Simulation summary

| Crystal | Symmetry | Case | Theory | Remark | Result |
|---|---|---|---|---|---|
| Ge2Hf3Pd4Si2 | C2/m, monoclinic | O_{i}^0 defect, 33-atom cell | PBEsol | - | DOS within ~0.4 eV of E_F 0.341 states/eV per atom |
| GeO6Ti2 | C222, orthorhombic | - | PBEsol | - | formation energy from the elements -2.59 eV atom⁻¹ |
| CaGeSr | P4/nmm, tetragonal | (1 0 0) facet, 12.2 Å film | r²SCAN | - | γ_surf 0.69 J/m2 |
| HgKSe | C2/m, monoclinic | - | LDA | doubtful: it includes the strain energy of another functional's geometry | formation energy from the elements -0.71 eV atom⁻¹ |
| IrSn2 | Fm-3m, cubic | Co_{Ir} defect, 1 in 8 | SCAN | doubtful: it includes the strain energy of another functional's geometry | substitutional energy 1.14 eV |
| Al3Cu2Ni2 | R3m, rhombohedral | (11-20) facet, 6.7 Å film | MS0 | - | work function Φ 4.29 eV |
| BrHK2O | P2_1/m, monoclinic | (1 0 0) facet, 6.3 Å film | r²SCAN | - | ionisation energy 4.72 eV |
| B15Mg4Ni | Cm, monoclinic | close pair | r²SCAN | - | unit-cell parameter a 11.25 angstrom; b lattice parameter 8.869 angstrom; lattice parameter c 9.318 angstrom; closest separation of the Ni atom pair 1.988 angstrom |
| Ti6Co7 | R-3m | - | MACE-MPA-0 (machine-learned potential) | - | VRH shear modulus G 52.96 GPa; modulus of elasticity (Hill average) 143.5 GPa; elastic stiffness constant C11 255.6 GPa; elastic stiffness constant C12 119.6 GPa; elastic stiffness constant C13 126.3 GPa; elastic stiffness constant C33 232.4 GPa |
| Bi3Cs6Sb3Sn2 | P1, triclinic | - | MS1 | doubtful: it includes the strain energy of another functional's geometry | formation energy from the elements -0.37 eV atom⁻¹ |
| Hf4N4Nb | I4/m, tetragonal | Hf_{Nb}^0 defect, 36-atom cell, from the pure elements | r²SCAN | - | defect formation energy -0.42 eV |
| BaGa2Pt | R-3m, rhombohedral | (11-20) facet, 6.4 Å film | HSE06 | doubtful | DOS within ~0.2 eV of E_F 0.775 states/eV per atom |
| Ag4I4STe11 | P1, triclinic | close pair | PBEsol | doubtful: it relaxed to a cell whose proportions differ from the given one's by over 8% | pair binding energy (negative = bound) -0.037 eV |
| α-diplatinum silicide | - | Zr_{Pt} defect, 1 in 16 | HSE06 | - | DOS within ~0.4 eV of E_F 0.331 states/eV per atom |
| B-tantalum pentoxide | C2/c, monoclinic | (0 0 1) facet, 8.1 Å film | SevenNet-l3i5+D3(BJ) (machine-learned potential) | - | γ_surf 1.68 J/m2 |
| GdS2Tl | R-3m, rhombohedral | Tl_{i}^0 defect, 28-atom cell | HSE06 | - | calculated width of the largest electronic gap close to E_F 1.456 eV; calculated occupied-unoccupied gap 0.000 eV; total spin magnetic moment of the cell 48 Bohr magnetons; largest on-site spin moment 6.861 Bohr magnetons |